Simulation summary

Q: What does r²SCAN give for Cu2Sc2Ge4O13 (space group P21/m)?
A: The rms vibrational amplitude of Ge in the a direction at 298 K is 0.070 Å, the rms displacement u$_{rms}$ of Ge along [010] at T = 298 K is 0.080 Å, the rms displacement of Ge along c at 298 K is 0.064 Å, the rms vibrational amplitude of O in the a direction at 298 K is 0.099 Å, the rms displacement u$_{rms}$ of O along [010] at T = 298 K is 0.112 Å and the rms displacement of O along c at 298 K is 0.080 Å.